Computed values

When ordered LaSc3Sb0.5As3.5 (Imm2, no. 44) is calculated with SevenNet-l3i5 (machine-learned potential), the bulk elastic modulus is 72 GPa.

When Ba3SiSe (Imma, no. 74) is calculated with SG4, the bulk elastic modulus is 26 GPa.

We ran GGA-PBEsol on Pd2Si (Fm-3m) and found that its bulk elastic modulus is 183 GPa.

When BaSrSbI (R3m) is calculated with GGA-PBEsol, the bulk elastic modulus is 23 GPa.

We ran GFN1-xTB (tight binding) on Ag2HgBr2I2 (P1, no. 1) and found that its bulk elastic modulus is 12 GPa.

When Ac2HfN2Se2 (I4/mmm, no. 139) is calculated with GGA-PBEsol, the bulk elastic modulus is 103 GPa.

We ran SevenNet-l3i5 (machine-learned potential) on yttrium orthotantalate (Cmc21, no. 36) and found that its bulk elastic modulus is 105 GPa.

When Co6Zn3Al2Ga (Cmmm, no. 65) is calculated with GGA-PBEsol, the bulk elastic modulus is 192 GPa.

We ran r²SCAN on TaPtSi (P-62m, no. 189) and found that its bulk elastic modulus is 239 GPa.

When NbFe3 (Pm-3m, no. 221) is calculated with GGA-PBEsol, the bulk elastic modulus is 234 GPa.

We ran PET-MAD-S 1.6 (machine-learned potential) on MgIn2SnAs4 (Aem2) and found that its bulk elastic modulus is 52 GPa.

We ran PET-OMat-S (machine-learned potential) on TiPSe (Immm, no. 71) and found that its bulk elastic modulus is 101 GPa.